Simulation summary

Calculations on a Zn atom (bonded to 5 O; 3.93 Å from the defect) at an O vacancy holding one H (charge +1; as H on metal; the missing O was bonded to 2 In, 1 Ga and 1 Zn; nearest metals Ga at 1.8 Å, Zn at 2.0 Å, In at 2.5 Å, In at 3.1 Å and In at 3.7 Å) in reduced-density amorphous InGaZnO₄ (ρ = 5.24 g cm⁻³) with r2SCAN (remark: such values missed their lab check; a learned potential made the glass) yield a ⁶⁷Zn quadrupole coupling C_Q (eQV_zz/h) of 5.8 MHz and a η_Q of 0.61.